With HSE06-D3(BJ)//r2SCAN+rVV10, we obtain for the reaction O-Hf(C5H5)(NMe2)2* + iPrOH → O-Hf(C5H5)(NMe2)(OiPr)* + HNMe2 (co-reactant's ligand exchange; following O-H* + HfCp(NMe2)3 → O-Hf(C5H5)(NMe2)2* + HNMe2; the grafted Hf is bonded to one O of the surface) on hydroxylated α-cristobalite SiO2(101) with 4.9 single silanols per nm² (1.63 nm² cell) (remark: not checked against measurements; other bonds change too) an energy of reaction between isolated reactants and isolated products of -0.83 eV, a reaction energy from separated reactants to adsorbed products, before desorption of -1.10 eV and an energy required to desorb the gaseous product of 0.28 eV.